Computed values

Within r2SCAN on a learned potential's paths, Mg vacancy (V_{Mg}) diffusion in CaMg₂ [P6₃/mmc] (path: the easiest that leads in all three directions) is found to have a 3D migration barrier of 0.66 eV.